Formula, Case, Theory, Remark, Result
OH-terminated α-cristobalite SiO2(101) bearing 4.9 single Si–OH groups per square nanometer, "O atom (bonded to C and Zr; one of 4 alike) of intact adsorbed Zr(OiPr)4, coverage 0.61 per nm²", HSE06 ΔSCF on r²SCAN+rVV10 geometries, "its lab check passed, but had no case like this; at best metastable, as a reacted form is lower", BE(O 1s) relative to E_vac of the surface prior to adsorption (single-line experimental calibration) 536.11 eV; XPS chemical shift of O 1s from the substrate component -1.84 eV
a-HfO2 functionalized with OH at 6.7 groups/nm², "surface O atom (bonded to 2 H and Hf; donating an H bond to O; 0.1 Å below the adsorbate-free surface's top heavy atom) beside reacted SiI4 (split into I3Si (on O) and I (on Hf)), coverage 0.84 per nm²", r²SCAN ΔSCF on r²SCAN+rVV10 geometries, "its lab check passed, but had no case like this; one small patch, and a learned potential made the glass; other products may be lower", "BE(O 1s) relative to E_vac of the surface prior to adsorption (single-line experimental calibration) 538.51 eV; XPS chemical shift of O 1s from the substrate component 4.16 eV; O 1s XPS shift due to initial-state effects, measured from the substrate's own peak 2.36 eV; ΔBE_final(O 1s) vs. substrate peak 1.80 eV"
"(0001) face of hexagonal-phase La2O3 after hydroxylation, with OH at an areal density of 10.0 nm⁻²", "O atom (in C2H3O2; bonded to C, and to 2 La of the surface; accepting an H bond from O) of the adsorbed product of the step OH* + AcOH → OAc* + H2O, coverage 0.83 per nm²", PBEsol ΔSCF on r²SCAN+rVV10 geometries, "its lab check passed, but had no case like this; one of several forms of this termination; the surface is metastable, as it has a lower form; the product may have lower forms; a little less sure, as it converged slowly", BE(O 1s) relative to E_vac of the surface prior to adsorption (single-line experimental calibration) 535.66 eV
uncovered (111) face of iridium, "O atom (bonded to C; O-C 1.18 Å; one of 4 alike) of intact adsorbed dicobalt hexacarbonyl tert-butylacetylene, coverage 0.63 per nm²", r²SCAN ΔSCF on r²SCAN+rVV10 geometries, "its lab check passed, but had no case like this; partly dissociated, with a bond stretched by over 18%; at best metastable, as a reacted form is lower", "O 1s core-level binding energy (CLBE, Fermi-level reference, aligned to one measured peak) 530.94 eV"
hydroxylated wz-ZnO(0001) (5.6 μ-OH nm⁻²), "surface O atom (bonded to 3 Zn, and to Sn of the adsorbate; level with the adsorbate-free surface's top heavy atom) beside the adsorbed product of the step O-H* + SnMe4 → O-SnMe3* + CH4, coverage 0.92 per nm²", HSE06 ΔSCF on r²SCAN+rVV10 geometries, "its lab check passed, but had no case like this; the slab has an unscreened polarization field; the slab's own field lowers the top's lines by roughly 0.2 eV against the substrate's; the product may have lower forms", BE(O 1s) relative to E_vac of the surface prior to adsorption (single-line experimental calibration) 533.24 eV; XPS chemical shift of O 1s from the substrate component 0.13 eV
bare GaN(10-10), "O atom (bonded to O, and to N of the surface) of intact adsorbed O3, coverage 1.01 per nm²", PBEsol ΔSCF on r²SCAN+rVV10 geometries, "its lab check passed, but had no case like this; at best metastable, as a reacted form is lower; less sure, as electrons probably drifted into a level that the hole pulls down", BE(O 1s) relative to E_vac of the surface prior to adsorption (single-line experimental calibration) 538.02 eV
bare amorphous Al2O3, "surface O atom (bonded to H and 2 Al; donating an H bond to O; 0.2 Å below the adsorbate-free surface's top heavy atom) beside reacted MeOH (split into CH3O (on Al) and H (on O)), coverage 0.90 per nm²", HSE06 ΔSCF on r²SCAN+rVV10 geometries, "one small patch, and a learned potential made the glass; other products may be lower", BE(O 1s) relative to E_vac of the surface prior to adsorption (single-line experimental calibration) 537.60 eV; XPS chemical shift of O 1s from the substrate component 0.77 eV
clean m-ZrO2(-111), "surface O atom (bonded to 2 Zr, and to Hf of the adsorbate; 0.1 Å above the adsorbate-free surface's top heavy atom) beside the adsorbed product of the step Hf(NMe2)3* → Hf(NMe2)2* + NMe2* (earlier: Hf(NMe2)4 dissociates at its bond to NMe2), coverage 0.75 per nm²", PBEsol ΔSCF on r²SCAN+rVV10 geometries, "its lab check passed, but had no case like this; the product may have lower forms", BE(O 1s) relative to E_vac of the surface prior to adsorption (single-line experimental calibration) 535.35 eV; XPS chemical shift of O 1s from the substrate component 0.02 eV
bare β-Si3N4 (0001) surface, "O atom (bonded to C and Si, and to Si of the surface; O-C 1.49 Å, O-Si 1.85 Å, O-surface Si 1.75 Å) of intact adsorbed Si(OEt)4, coverage 0.67 per nm²", HSE06 ΔSCF on r²SCAN+rVV10 geometries, "its lab check passed, but had no case like this; the surface is metastable, as it has a lower form; partly dissociated, with a bond stretched by over 18%", BE(O 1s) relative to E_vac of the surface prior to adsorption (single-line experimental calibration) 539.13 eV
hydroxylated (001) face of anatase-phase TiO2 bearing 4.7 terminal OH groups per square nanometer, "surface O atom (bonded to H, and to C of the adsorbate; accepting an H bond from O, donating an H bond to O; 1.4 Å above the adsorbate-free surface's top heavy atom) beside reacted butanal (turned into C4H9O2 (with OH from the slab, on Ti)), coverage 0.78 per nm²", HSE06 ΔSCF on r²SCAN+rVV10 geometries, the real surface's full reconstruction is left out; other products may be lower, BE(O 1s) relative to E_vac of the surface prior to adsorption (single-line experimental calibration) 538.38 eV; XPS chemical shift of O 1s from the substrate component 2.62 eV
bare β-Ga2O3(010), "surface O atom (bonded to H and 2 Ga; 0.1 Å below the adsorbate-free surface's top heavy atom) beside reacted HCOOH (split into CHO2 (on Ga) and H (on O)), coverage 0.73 per nm²", HSE06 ΔSCF on r²SCAN+rVV10 geometries, "its lab check passed, but had no case like this; the surface is metastable, as it has a lower form; other products may be lower", BE(O 1s) relative to E_vac of the surface prior to adsorption (single-line experimental calibration) 538.61 eV; XPS chemical shift of O 1s from the substrate component 2.32 eV
AlN(0001) with 75% F coverage relative to the top-layer Al sites, "O atom (bonded to C, and to Al of the surface) of intact adsorbed acetylacetone (enol), coverage 1.00 per nm²", PBEsol ΔSCF on r²SCAN+rVV10 geometries, "its lab check passed, but had no case like this; the slab has an unscreened polarization field; the slab's own field lowers the top's lines by roughly 0.55 eV against the substrate's; a bond of the surface opens", BE(O 1s) relative to E_vac of the surface prior to adsorption (single-line experimental calibration) 538.62 eV